Simulation summary

crystal  symmetry  method  result
sodium thallium scandium fluoride (NaTl2Sc3F12)  #166  DFT-r2SCAN  field gradient Vzz (Na) 1.31 ×10²¹ V/m²; field gradient's asymmetry (Na) 0.00; quadrupole coupling size (Na) 3.30 MHz; highest NQR line (Na) 1.65 MHz; field gradient Vzz (Tl) -0.65 ×10²¹ V/m²; field gradient's asymmetry (Tl) 0.00
W2Rh4Pt3  C2/m  DFT-r2SCAN  field gradient Vzz (W) 5.78 ×10²¹ V/m²; field gradient's asymmetry (W) 0.34
indium ruthenium iodide (In2RuI8)  #12  r2SCAN+rVV10  field gradient Vzz (In) 8.77 ×10²¹ V/m²; field gradient's asymmetry (In) 0.26; quadrupole coupling size (In) 164 MHz; highest NQR line (In) 27.1 MHz; field gradient Vzz (Ru) -2.62 ×10²¹ V/m²; field gradient's asymmetry (Ru) 0.57
sodium lithium protactinium sulfide (NaLi2PaS4)  #10  DFT-r2SCAN  field gradient Vzz (Na) -0.31 ×10²¹ V/m²; field gradient's asymmetry (Na) 0.68; quadrupole coupling size (Na) 0.789 MHz; highest NQR line (Na) 0.423 MHz; field gradient Vzz (Pa) -23.0 ×10²¹ V/m²; field gradient's asymmetry (Pa) 0.95
lithium tin nitride (LiSnN)  #12  r2SCAN+rVV10  field gradient Vzz (N) -2.59 ×10²¹ V/m²; field gradient's asymmetry (N) 0.61; quadrupole coupling size (N) 1.28 MHz; highest NQR line (N) 1.15 MHz
CaNi2RuO6  R3  r2SCAN+U  field gradient Vzz (Ca) 2.52 ×10²¹ V/m²; field gradient's asymmetry (Ca) 0.09; quadrupole coupling size (Ca) 2.49 MHz; highest NQR line (Ca) 0.533 MHz; field gradient Vzz (Ru) -3.20 ×10²¹ V/m²; field gradient's asymmetry (Ru) 0.87
hafnium ruthenium aluminum germanide (Hf3RuAl3Ge2)  #189  DFT-r2SCAN  field gradient Vzz (Hf) 11.9 ×10²¹ V/m²; field gradient's asymmetry (Hf) 0.74; quadrupole coupling size (Hf) 969 MHz; highest NQR line (Hf) 196 MHz; field gradient Vzz (Al) -2.73 ×10²¹ V/m²; field gradient's asymmetry (Al) 0.43
C28H22CuN4O6  P-1  r2SCAN+rVV10  field gradient Vzz (Cu) -12.1 ×10²¹ V/m²; field gradient's asymmetry (Cu) 0.10; quadrupole coupling size (Cu) 64.4 MHz; highest NQR line (Cu) 32.3 MHz
sodium lithium copper fluoride (NaLi4Cu3F12)  #204  DFT-r2SCAN  field gradient Vzz (Na) 0.00 ×10²¹ V/m²; field gradient Vzz (Li) 0.03 ×10²¹ V/m²; field gradient Vzz (Cu) -17.1 ×10²¹ V/m²; field gradient's asymmetry (Cu) 0.09; quadrupole coupling size (Cu) 91.1 MHz; highest NQR line (Cu) 45.6 MHz
silver indium bromide (Ag3InBr8)  #12  r2SCAN+rVV10  field gradient Vzz (In) 6.99 ×10²¹ V/m²; field gradient's asymmetry (In) 0.13; quadrupole coupling size (In) 130 MHz; highest NQR line (In) 21.7 MHz
LaCu2Sb2O4S2  #139  r2SCAN+rVV10  field gradient Vzz (O) 8.72 ×10²¹ V/m²; field gradient's asymmetry (O) 0.94; quadrupole coupling size (O) 5.40 MHz; highest NQR line (O) 1.44 MHz; field gradient Vzz (S) -4.22 ×10²¹ V/m²; field gradient's asymmetry (S) 0.00
Sc4GeC2Sb  #187  DFT-r2SCAN  field gradient Vzz (Ge) -25.6 ×10²¹ V/m²; field gradient's asymmetry (Ge) 0.00; quadrupole coupling size (Ge) 122 MHz; highest NQR line (Ge) 20.3 MHz; field gradient Vzz (C) 0.43 ×10²¹ V/m²; field gradient's asymmetry (C) 0.00
Cu2ZnSnSe3S  Cm  DFT-r2SCAN  field gradient Vzz (Cu) -1.71 ×10²¹ V/m²; field gradient's asymmetry (Cu) 0.51; quadrupole coupling size (Cu) 9.11 MHz; highest NQR line (Cu) 4.74 MHz; field gradient Vzz (Zn) -0.80 ×10²¹ V/m²; field gradient's asymmetry (Zn) 0.08
Cs2LiPuAt6  Fm-3m  r2SCAN+rVV10  field gradient Vzz (Cs) -0.32 ×10²¹ V/m²; field gradient's asymmetry (Cs) 0.00; quadrupole coupling size (Cs) 0.026 MHz; highest NQR line (Cs) 0.006 MHz; field gradient Vzz (Li) 0.00 ×10²¹ V/m²; field gradient Vzz (At) 28.2 ×10²¹ V/m²
thallium copper americium selenide (TlCuAmSe3)  #63  r2SCAN+rVV10  field gradient Vzz (Tl) 3.44 ×10²¹ V/m²; field gradient's asymmetry (Tl) 0.47; field gradient Vzz (Cu) -0.41 ×10²¹ V/m²; field gradient's asymmetry (Cu) 0.25; quadrupole coupling size (Cu) 2.19 MHz; highest NQR line (Cu) 1.11 MHz
yttrium tantalum gallium nitride (Y2Ta4Ga3N3)  #15  DFT-r2SCAN  field gradient Vzz (Y) 2.26 ×10²¹ V/m²; field gradient's asymmetry (Y) 0.32
copper manganese selenide (CuMnSe2)  #115  DFT-r2SCAN  field gradient Vzz (Cu) -0.40 ×10²¹ V/m²; field gradient's asymmetry (Cu) 0.00; quadrupole coupling size (Cu) 2.13 MHz; highest NQR line (Cu) 1.07 MHz; field gradient Vzz (Mn) -0.09 ×10²¹ V/m²; field gradient's asymmetry (Mn) 0.00
sodium yttrium tin chloride (NaYSn2Cl8)  #10  r2SCAN+rVV10  field gradient Vzz (Sn) -3.90 ×10²¹ V/m²; field gradient's asymmetry (Sn) 0.50
BaSnSb2  I4/mcm  r2SCAN+rVV10  field gradient Vzz (Ba) 7.53 ×10²¹ V/m²; field gradient's asymmetry (Ba) 0.00; quadrupole coupling size (Ba) 43.0 MHz; highest NQR line (Ba) 21.5 MHz; field gradient Vzz (Sn) -0.52 ×10²¹ V/m²; field gradient's asymmetry (Sn) 0.00
Ba-Pt-Zn compound Ba4Pt3Zn  #25  DFT-r2SCAN  field gradient Vzz (Zn) 6.94 ×10²¹ V/m²; field gradient's asymmetry (Zn) 0.50; quadrupole coupling size (Zn) 20.5 MHz; highest NQR line (Zn) 5.88 MHz
Cs6Po2Se  Immm  r2SCAN+rVV10  field gradient Vzz (Po) -1.84 ×10²¹ V/m²; field gradient's asymmetry (Po) 0.02; field gradient Vzz (Se) 1.29 ×10²¹ V/m²; field gradient's asymmetry (Se) 0.36
palladium copper antimonide (Pd3CuSb)  #11  DFT-r2SCAN  field gradient Vzz (Cu) 2.10 ×10²¹ V/m²; field gradient's asymmetry (Cu) 0.32; quadrupole coupling size (Cu) 11.2 MHz; highest NQR line (Cu) 5.69 MHz; field gradient Vzz (Sb) 11.2 ×10²¹ V/m²; field gradient's asymmetry (Sb) 0.13
beta′-lithium zirconium phosphate  -  DFT-r2SCAN  field gradient Vzz (Li) -0.116 ×10²¹ V/m²; field gradient's asymmetry (Li) 0.75; quadrupole coupling size (Li) 0.112 MHz; highest NQR line (Li) 0.061 MHz
Sc2Mg  I4/mmm  DFT-r2SCAN  field gradient Vzz (Sc) 0.47 ×10²¹ V/m²; field gradient's asymmetry (Sc) 0.00; quadrupole coupling size (Sc) 2.51 MHz; highest NQR line (Sc) 0.539 MHz; field gradient Vzz (Mg) -0.44 ×10²¹ V/m²; field gradient's asymmetry (Mg) 0.00